Simulation summary

Calculations on the Mo–Tl pair (neutral atoms, isolated) (lowest electronic state found, classical scattering by the repulsive part of the potential, by centre-of-mass energy) with scalar-relativistic r2SCAN (remark: not checked against measurements) yield a diffusion cross section at 100 eV of 5.67 Å², a diffusion cross section at 300 eV of 3.60 Å², a diffusion cross section at 1000 eV of 2.07 Å² and a diffusion cross section at 3000 eV of 1.16 Å². Calculations on a Ga atom (bonded to 5 O; 3.71 Å from the defect) at an O vacancy holding two H (charge 0; as two H on metals; the missing O was bonded to 3 Ga; nearest metals Ga at 2.0 Å, Ga at 2.0 Å, Ga at 2.5 Å, Ga at 3.2 Å and Ga at 3.6 Å) in indium gallium oxide (amorphous, 1 In per 5 Ga) with DFT-r2SCAN (remark: such values missed their lab check; a learned potential made the glass) yield a gallium-71 quadrupolar coupling C_Q of -22.0 MHz and a η (EFG) of 0.37.